DFT results

compound & system & functional & remark & ¹⁷O C_Q [MHz] \\
\hline
a-InGaZnO4 & O atom (bonded to 2 In and 2 Zn at 2.06 to 2.31 Å), defect-free, quenched sample 8 & LAK on r2SCAN geometries & such values missed their lab check; a learned potential made the glass & 3.46 \\